With r2SCAN+rVV10, we obtain for TlAgO2 (R-3m) a density of 8.91 g/cm³, an energy above competing phases of 4 meV/atom and a cohesive energy of 3.39 eV/atom.
With DFT (r2SCAN), we obtain for Y5Ge3 (P6_3/mcm) a bulk modulus of 74 GPa.
With hybrid DFT (HSE06), we obtain for LiBeN (P2_1/c) a computed band gap of 3.88 eV.
Calculations on a (112) slab of Pd8Au2Hg (C2/m) with RPBE yield an adsorption energy of H by RPBE of -0.53 eV, an adsorption energy of S by RPBE of -1.35 eV and an adsorption energy of H less that of S by RPBE of 0.82 eV.